DFT results

formula & space group & case & theory & remark & result \\
\hline
hafnium titanium selenide (Hf$_{3}$TiSe$_{8}$) & P2/m & nanosheet, 2 monolayers & r2SCAN+D3(BJ) & - & electron affinity 5.36 eV \\
YSc7N8 & Pmmm & Al substituting for Sc (site 3 of 4), 1 in 14 & HSE06 & - & substitution energy E$_{sub}$ 2.68 eV \\
Rh$_{3}$Zn intermetallic & I4/mmm & neutral O at an interstitial site (O$_\text{i}$), 32-atom supercell & HSE12s & - & density of electronic states g(E) within roughly 0.4 eV on either side of the Fermi level 0.515 states/eV per atom \\
Ba$_{2}$Ga$_{7}$Sn intermetallic & P$\bar{4}$m2 & neutral Ga vacancy (V$_\text{Ga}$) (site 3 of 5), 30-atom supercell & vdW-DF-cx & - & density of electronic states g(E) within roughly 0.4 eV on either side of the Fermi level 0.325 states/eV per atom \\
zirconium germanide (Zr$_{5}$Ge$_{3}$) & Fmmm & Ga incorporated on the Ge sublattice (Ga$_\text{Ge}$) (9-fold site), 1-in-12 replacement & HSE06 & - & substitution energy E$_{sub}$ 0.76 eV \\
Ce2InGe2 & P4/mbm & - & HSE06 & - & density of electronic states g(E) within roughly 0.4 eV on either side of the Fermi level 0.398 states/eV per atom; spin polarization near the Fermi level 0.16 %; maximum atom-resolved spin moment 0.966 μ_B \\
Zr$_{3}$TiSe$_{2}$Te$_{6}$ & P2/m & nanosheet, 1-layer-thick film & LDA & - & density of electronic states g(E) within roughly 0.2 eV on either side of the Fermi level 0.328 states/eV per atom \\
barium tin telluride (Ba$_{2}$SnTe$_{3}$) & C2/c & - & HISS & - & computed direct gap E$_{g}$,dir 2.454 eV; orientationally averaged effective hole mass (harmonic average) 0.957 m0 \\
VMo$_{4}$ intermetallic & C2/m & (100) surface, slab thickness = 6.3 Å & LDA & - & density of electronic states g(E) within roughly 0.2 eV on either side of the Fermi level 0.951 states/eV per atom \\
ScRu$_{4}$Sn$_{6}$ intermetallic & I$\bar{4}$2m & (001) surface, slab thickness = 4.9 Å & r2SCAN+D3(BJ) & doubtful & density of electronic states g(E) within roughly 0.2 eV on either side of the Fermi level 0.914 states/eV per atom \\
Ti$_{3}$Fe$_{2}$Al intermetallic & P4/mmm & - & r²SCAN & doubtful: a missing or small moment may come from starting with too little spin, or none & density of electronic states g(E) within roughly 0.4 eV on either side of the Fermi level 0.745 states/eV per atom \\
Bi$_{3}$SbSe$_{2}$Te$_{4}$ & Pm & - & HSE06+D3 & - & mean interatomic distance between antimony and its 6 nearest neighbouring atoms 3.007 Å; mean interatomic distance between bismuth and its 6 nearest neighbouring atoms 3.050 Å \\